Simulation summary

The reaction O-[C5H15N2Si]* + Ru(EtCp)2 → O-Ru(EtCp)* + [C5H15N2Si]EtCp (Ru(EtCp)2 = bis(ethylcyclopentadienyl)ruthenium) at a full inhibitor layer of tris(dimethylamino)(methyl)silane (bound by SiMe(NMe2)3 + H* → SiC5H15N2* + C2H7N; 0.7 per nm²) on methylated a-SiO₂ slab modeling SiOCH, bearing 2.8 Si-CH₃ groups and 1.4 OH groups per nm² (cell footprint 1.45 nm², gas pressure set to 10 Pa) was studied in transition-state theory on HSE06-D3(BJ)//r²SCAN+rVV10 (remark: not checked against measurements; from a constrained structure, not a true saddle; one patch of a glass that a learned potential made; the final products' energy is unknown; the slab may have a lower form; with estimated vibrations), where its log10 of the net turnover frequency in s⁻¹ at 150 °C, neglecting competing reactions equals -45.6, its log10 of the net turnover frequency in s⁻¹ at 250 °C, neglecting competing reactions equals -37.1 and its log10 of the net turnover frequency in s⁻¹ at 350 °C, neglecting competing reactions equals -31.3. Within transition-state theory on rev-vdW-DF2//r²SCAN+rVV10, the reaction N-H* + Ru(PhEt)(Et-chd) → N-Ru(Et-chd)(PhEt·H)* (Ru(PhEt)(Et-chd) = (1-ethyl-1,4-cyclohexadiene)(ethylbenzene)ruthenium) at a full inhibitor layer of butanal (bound by butanal → C4H8O*; 0.9 per nm²) on a-Si₃N₄ with an areal density of 4.3 per nm² for NH₂ and 4.3 per nm² for NH (cell footprint 1.16 nm², gas pressure set to 10 Pa) (remark: not checked against measurements; an unconfirmed saddle; its edge-sharing tetrahedra may be unusually reactive; one patch of a glass that a learned potential made; the product can fall back, so it assumes a further step that takes 1 s; the slab has a lower form; with estimated vibrations) is found to have a log10 of the net turnover frequency in s⁻¹ at 150 °C, neglecting competing reactions of -20.0, a log10 of the net turnover frequency in s⁻¹ at 250 °C, neglecting competing reactions of -19.1 and a log10 of the net turnover frequency in s⁻¹ at 350 °C, neglecting competing reactions of -18.6.